DFT results

Ba5Ru2O10 in C2221, no. 20
functional: r²SCAN and HSE06
stiffness matrix element C44: 33.8 GPa
stiffness matrix element C55: 38.3 GPa
stiffness matrix element C66: 32.5 GPa

Nb4GaSnC2 in P-6m2, no. 187
functional: r²SCAN
electrical resistivity along the a axis at room temperature: 20 μΩ-cm
c-axis resistivity at room temperature: 90 μΩ-cm